First-principles data

When CuNiCaP₂ (I4̄m2) is calculated with r2SCAN, the formation energy from the elements is -0.8 eV/atom.